Simulation summary

Mn3Sr2As2O2 in I4/mmm, (100) slab, 7.8-Å-thick slab by vdW-DF → density of states within about 0.2 eV of the Fermi level 0.586 states/eV per atom, spin polarisation near the Fermi level -49.87 %, largest spin moment on one atom 4.339 μB
TiNb2Hf2C5 in R3m, Ta_Ti center, site fraction 1/4 by r2SCAN → substitution energy 0.22 eV
Ti2Ta2Zn in Fmmm, (010) surface, 8.7 Å film by PBEsol → surface energy 2.04 J/m²
chalcopyrite CdGeAs2 in I-42d, Te_As center, site fraction 1/16 by HSE06 (remark: doubtful: it includes the strain energy of another functional's geometry) → substitution energy 0.85 eV
GaRhLa in P4/nmm, (100) slab, 10.7-Å-thick slab by PBEsol+DMFT → largest lasting moment of a d shell in the paramagnet 0.039 μB, largest instantaneous moment of a d shell 1.206 μB, mass enhancement of the quasiparticles 1.022
SnNi2Ce2 in Immm by PBEsol+SOC → net magnetic moment 0.12 μB per atom
CdNa2STe in P3m1, (11-20) slab, 4.6-Å-thick slab by N12-SX → electron affinity 1.90 eV
Rb2PdH4 in I4/mmm by PBEsol → shear modulus (Hill average) 6.65 GPa, Young's modulus (Hill average) 17.27 GPa, elastic constant C11 20.88 GPa, elastic constant C12 9.62 GPa, elastic constant C13 9.75 GPa
GaPtSi in F-43m, Si_Ga^{0} center, relative to the pure elements, supercell of 48 atoms by HSE06 (remark: doubtful: it includes the strain energy of another functional's geometry) → formation energy -0.05 eV
Ga3PtMg3Ge2 in P-62m, As_Ge center, 16.7% As substitution by r2SCAN (remark: doubtful) → density of states within about 0.4 eV of the Fermi level 0.149 states/eV per atom
AgPtLa2Mg4 in Amm2, (110) slab, 3.9-Å-thick slab by PBEsol → density of states within about 0.2 eV of the Fermi level 0.872 states/eV per atom
CdZn2CuTiMg2Si2 in Amm2 by PBEsol → formation energy -0.17 eV per atom
AlAgZr2 in I4/mmm, (100) slab, 4.3-Å-thick slab by PBEsol → surface energy 1.72 J/m²
TaNb2Mn3 in P4/mmm, neutral H interstitial, 24-atom cell, from the pure elements by PET-OMat-S (machine-learned potential) → formation energy 0.15 eV
ordered Zr0.75Ti0.25S2, free-standing 2D crystal by HISS → electron affinity 5.38 eV
MoSi2-type AlAu2 in I4/mmm, (100) slab, 10.0-Å-thick slab by HSE06 (remark: doubtful: it includes the strain energy of another functional's geometry) → surface energy 1.26 J/m²
Cu2C3S3 in P-1 by HSE06 → density of states within about 0.4 eV of the Fermi level 0.129 states/eV per atom
CsH2N, (110) film, about 10 Å thick (on the ordered crystal's own axes), with Li for the outermost H by PBEsol → height between the outermost atoms 10.80 Å, distance from a replaced site to the nearest atom of the rest of the film 1.740 Å
InAuLa, (001) slab, ~12 Å thick, indexed on the ordered crystal's axes, outermost La replaced by Ca by AM05 → density of states within about 0.2 eV of the Fermi level 0.701 states/eV per atom
Ag7AuCuSn2 in Cm by r2SCAN+SOC (remark: doubtful: it includes the strain energy of another functional's geometry) → energy of mixing from Au8CuSn2 and Ag8CuSn2 in the C2/m structure -8.150 meV/atom
BiHgBaNa in F-43m by r2SCAN → volume 33.8 Å³ per atom
Bi2Sb2Se3Te3, neutral Sb-on-Te antisite (3-fold site) in a sheet, 20-atom cell by TASK (remark: doubtful) → ionization potential 5.17 eV
Zn2IrTi in P21/m by r2SCAN → volume 14.4 Å³ per atom
Al4Sc3YN8 in Cm, V_Al^{0} center (site 4 of 4), relative to the pure elements, supercell of 48 atoms by r2SCAN+D3(BJ) → formation energy 7.97 eV
ordered Ba0.5Sr0.5 in P63/mmc, V_Ba^{0} center, 36-atom supercell by r2SCAN+SOC → density of states within about 0.4 eV of the Fermi level 1.495 states/eV per atom
CuHf6Te2 in P-62m by vdW-DF2 → density of states within about 0.4 eV of the Fermi level 0.592 states/eV per atom
ordered In0.5Al0.5P0.25Sb0.75 in Cm, (010) slab, 6.6-Å-thick slab by HSEsol → ionization potential 5.36 eV
SnPd5Se2 in I4/mmm, free-standing 2D crystal, 2-layer slab by r2SCAN+D3(BJ) → work function 5.01 eV
CaGeO3 perovskite in Pnma, Ga_Ge center, site fraction 1/8 by PBEsol+D3(BJ) (remark: doubtful: it includes the strain energy of another functional's geometry) → substitution energy 1.12 eV
La5Ag2Sn in I4/mcm, K substituting for La (12-fold site), 1 in 20 by r2SCAN → lattice constant a 8.591 Å, lattice constant c 13.65 Å, mean distance from the doped site to its 12 nearest neighbours 3.686 Å, change in volume per atom 0.540 %
Al2InSc3N6 in Cm, Al_Sc^{0} center (site 3 of 3), relative to the pure elements, supercell of 36 atoms by SG4 → formation energy 1.87 eV
ordered Al0.8Ga0.2P0.6As0.4 in Cm, (010) slab, 3.9-Å-thick slab by HSE06 → ionization potential 6.31 eV